r2SCAN+rVV10 predicts that non-crystalline Zr0.76La0.24O1.88 (remark: a learned potential made the glass) has a harmonic phonon specific heat at 500 K of 0.491 J/(g K) and a harmonic phonon specific heat at 600 K of 0.505 J/(g K).

r2SCAN+rVV10 gives non-crystalline Sb0.57Te0.18Se0.14In0.11 (remark: a learned potential made the glass) a harmonic phonon specific heat at 500 K of 0.213 J/(g K) and a harmonic phonon specific heat at 600 K of 0.214 J/(g K).

r2SCAN+rVV10 gives amorphous Al80B20 oxynitride with 24% N (remark: a learned potential made the glass) a harmonic phonon specific heat at 100 K of 0.225 J/(g K), a harmonic phonon specific heat at 150 K of 0.397 J/(g K), a harmonic phonon specific heat at 200 K of 0.553 J/(g K), a harmonic phonon specific heat at 250 K of 0.685 J/(g K), a harmonic phonon specific heat at room temperature of 0.793 J/(g K) and a harmonic phonon specific heat at 400 K of 0.948 J/(g K).

r2SCAN+rVV10 predicts that amorphous Si68Al21Y11 oxide (remark: a learned potential made the glass) has a harmonic phonon specific heat at 500 K of 0.888 J/(g K) and a harmonic phonon specific heat at 600 K of 0.943 J/(g K).

r2SCAN+rVV10 gives amorphous Si40Y32Al28 oxynitride with 13% N (remark: a learned potential made the glass) a harmonic phonon specific heat at 500 K of 0.745 J/(g K) and a harmonic phonon specific heat at 600 K of 0.783 J/(g K).

r²SCAN predicts that a-Co0.74B0.14Si0.07Ti0.05 (remark: a learned potential made the glass) has a harmonic phonon specific heat at 100 K of 0.231 J/(g K), a harmonic phonon specific heat at 150 K of 0.327 J/(g K), a harmonic phonon specific heat at 200 K of 0.383 J/(g K), a harmonic phonon specific heat at 250 K of 0.417 J/(g K), a harmonic phonon specific heat at room temperature of 0.439 J/(g K) and a harmonic phonon specific heat at 400 K of 0.465 J/(g K).

r2SCAN+rVV10 gives amorphous Zr91Y9 oxide (remark: a learned potential made the glass) a harmonic phonon specific heat at 100 K of 0.174 J/(g K), a harmonic phonon specific heat at 150 K of 0.278 J/(g K), a harmonic phonon specific heat at 200 K of 0.359 J/(g K), a harmonic phonon specific heat at 250 K of 0.417 J/(g K), a harmonic phonon specific heat at room temperature of 0.459 J/(g K) and a harmonic phonon specific heat at 400 K of 0.512 J/(g K).

r2SCAN+rVV10 predicts that non-crystalline boron-carbon-hydrogen (10 at.% B, 58 at.% C and 32 at.% H, mass density 2.536 g cm⁻³) (remark: a learned potential made the glass; the glass is under strong stress) has a harmonic phonon specific heat at 100 K of 0.104 J/(g K), a harmonic phonon specific heat at 150 K of 0.250 J/(g K), a harmonic phonon specific heat at 200 K of 0.429 J/(g K), a harmonic phonon specific heat at 250 K of 0.625 J/(g K), a harmonic phonon specific heat at room temperature of 0.826 J/(g K) and a harmonic phonon specific heat at 400 K of 1.21 J/(g K).

r2SCAN+rVV10 gives non-crystalline aluminum silicon barium oxynitride (Al0.74Si0.18Ba0.08O0.874N0.45) (remark: a learned potential made the glass) a harmonic phonon specific heat at 100 K of 0.206 J/(g K), a harmonic phonon specific heat at 150 K of 0.345 J/(g K), a harmonic phonon specific heat at 200 K of 0.470 J/(g K), a harmonic phonon specific heat at 250 K of 0.574 J/(g K), a harmonic phonon specific heat at room temperature of 0.657 J/(g K) and a harmonic phonon specific heat at 400 K of 0.776 J/(g K).

r2SCAN+rVV10 gives amorphous Ge40S32Se28 (remark: a learned potential made the glass) a harmonic phonon specific heat at 500 K of 0.394 J/(g K) and a harmonic phonon specific heat at 600 K of 0.397 J/(g K).

r2SCAN+rVV10 gives non-crystalline Se0.64Sb0.14Te0.13S0.09 (remark: a learned potential made the glass) a harmonic phonon specific heat at 500 K of 0.282 J/(g K) and a harmonic phonon specific heat at 600 K of 0.283 J/(g K).

r²SCAN predicts that a-Ti0.49B0.31Ta0.2 (remark: a learned potential made the glass) has a harmonic phonon specific heat at 100 K of 0.166 J/(g K), a harmonic phonon specific heat at 150 K of 0.232 J/(g K), a harmonic phonon specific heat at 200 K of 0.276 J/(g K), a harmonic phonon specific heat at 250 K of 0.306 J/(g K), a harmonic phonon specific heat at room temperature of 0.327 J/(g K) and a harmonic phonon specific heat at 400 K of 0.352 J/(g K).

r2SCAN+rVV10 predicts that non-crystalline carbon-hydrogen (95 at.% C and 5 at.% H, mass density 3.457 g cm⁻³) (remark: a learned potential made the glass; the glass is under strong stress) has a harmonic phonon specific heat at 100 K of 0.0316 J/(g K), a harmonic phonon specific heat at 150 K of 0.110 J/(g K), a harmonic phonon specific heat at 200 K of 0.234 J/(g K), a harmonic phonon specific heat at 250 K of 0.389 J/(g K), a harmonic phonon specific heat at room temperature of 0.557 J/(g K) and a harmonic phonon specific heat at 400 K of 0.883 J/(g K).

r2SCAN+rVV10 gives non-crystalline yttrium silicon aluminum oxynitride (Y0.37Si0.33Al0.3O1.317N0.232) (remark: a learned potential made the glass) a harmonic phonon specific heat at 100 K of 0.210 J/(g K), a harmonic phonon specific heat at 150 K of 0.332 J/(g K), a harmonic phonon specific heat at 200 K of 0.431 J/(g K), a harmonic phonon specific heat at 250 K of 0.510 J/(g K), a harmonic phonon specific heat at room temperature of 0.573 J/(g K) and a harmonic phonon specific heat at 400 K of 0.661 J/(g K).

r²SCAN predicts that a-Mn0.35Co0.31B0.2P0.14 (remark: a learned potential made the glass) has a harmonic phonon specific heat at 100 K of 0.237 J/(g K), a harmonic phonon specific heat at 150 K of 0.343 J/(g K), a harmonic phonon specific heat at 200 K of 0.410 J/(g K), a harmonic phonon specific heat at 250 K of 0.452 J/(g K), a harmonic phonon specific heat at room temperature of 0.480 J/(g K) and a harmonic phonon specific heat at 400 K of 0.514 J/(g K).

r2SCAN+rVV10 predicts that amorphous Hf54Al23Si23 oxynitride with 50% N (remark: a learned potential made the glass) has a harmonic phonon specific heat at 100 K of 0.124 J/(g K), a harmonic phonon specific heat at 150 K of 0.189 J/(g K), a harmonic phonon specific heat at 200 K of 0.245 J/(g K), a harmonic phonon specific heat at 250 K of 0.290 J/(g K), a harmonic phonon specific heat at room temperature of 0.326 J/(g K) and a harmonic phonon specific heat at 400 K of 0.375 J/(g K).

r2SCAN+rVV10 predicts that non-crystalline silicon-carbon-nitrogen-hydrogen (17 at.% Si, 15 at.% C, 18 at.% N and 50 at.% H, mass density 1.943 g cm⁻³) (remark: a learned potential made the glass) has a harmonic phonon specific heat at 500 K of 1.53 J/(g K) and a harmonic phonon specific heat at 600 K of 1.68 J/(g K).

r²SCAN gives a-Co0.55B0.22Fe0.18Sc0.05 (remark: a learned potential made the glass) a harmonic phonon specific heat at 100 K of 0.232 J/(g K), a harmonic phonon specific heat at 150 K of 0.330 J/(g K), a harmonic phonon specific heat at 200 K of 0.390 J/(g K), a harmonic phonon specific heat at 250 K of 0.428 J/(g K), a harmonic phonon specific heat at room temperature of 0.453 J/(g K) and a harmonic phonon specific heat at 400 K of 0.482 J/(g K).

r²SCAN predicts that amorphous Co41B24P20Fe15 (remark: a learned potential made the glass) has a harmonic phonon specific heat at 500 K of 0.560 J/(g K) and a harmonic phonon specific heat at 600 K of 0.573 J/(g K).

r2SCAN+rVV10 predicts that an amorphous solid of 54.8% PbO, 18.3% Bi2O3, 9.1% Al2O3, 17.8% SiO2 by moles (remark: a learned potential made the glass) has a harmonic phonon specific heat at 100 K of 0.142 J/(g K), a harmonic phonon specific heat at 150 K of 0.185 J/(g K), a harmonic phonon specific heat at 200 K of 0.217 J/(g K), a harmonic phonon specific heat at 250 K of 0.241 J/(g K), a harmonic phonon specific heat at room temperature of 0.259 J/(g K) and a harmonic phonon specific heat at 400 K of 0.282 J/(g K).

r2SCAN+rVV10 gives non-crystalline Ge0.48Se0.32S0.2 (remark: a learned potential made the glass) a harmonic phonon specific heat at 500 K of 0.366 J/(g K) and a harmonic phonon specific heat at 600 K of 0.369 J/(g K).

r²SCAN gives a-Co0.71B0.15Hf0.14 (remark: a learned potential made the glass) a harmonic phonon specific heat at 100 K of 0.186 J/(g K), a harmonic phonon specific heat at 150 K of 0.250 J/(g K), a harmonic phonon specific heat at 200 K of 0.286 J/(g K), a harmonic phonon specific heat at 250 K of 0.308 J/(g K), a harmonic phonon specific heat at room temperature of 0.322 J/(g K) and a harmonic phonon specific heat at 400 K of 0.339 J/(g K).

r²SCAN predicts that a-Fe0.62B0.21Si0.1Mo0.07 (remark: a learned potential made the glass) has a harmonic phonon specific heat at 500 K of 0.501 J/(g K) and a harmonic phonon specific heat at 600 K of 0.511 J/(g K).

r²SCAN gives a-Co0.72Fe0.18B0.1 (remark: a learned potential made the glass) a harmonic phonon specific heat at 100 K of 0.233 J/(g K), a harmonic phonon specific heat at 150 K of 0.321 J/(g K), a harmonic phonon specific heat at 200 K of 0.369 J/(g K), a harmonic phonon specific heat at 250 K of 0.398 J/(g K), a harmonic phonon specific heat at room temperature of 0.416 J/(g K) and a harmonic phonon specific heat at 400 K of 0.435 J/(g K).